[r2SCAN+rVV10] α-cristobalite SiO2(101) with 4.9 single silanols per nm², band of the O-H stretch of hydrogen-bonded OH bonded to Hf and Si (one mode per cell) at the reacting site after the step Ge-O-H* + HfCl4 → Ge-O-HfCl3* + HCl (earlier: GeCl4 binds at O-H and loses Cl as HCl, then H2O replaces the grafted group's Cl with OH, releasing HCl (three times)), 1.6 nm² cell (remark: not checked against measurements; the product may have lower forms): IIR per cell (E ⊥ surface) = 0.7 km/mol